DFT results

YSeH(11-20) surface [P-6m2, hexagonal], t<sub>film</sub> = 5.7 Å by LAK (remark: doubtful: it includes the strain energy of another functional's geometry) => E<sub>surf</sub> 1.15 J/m²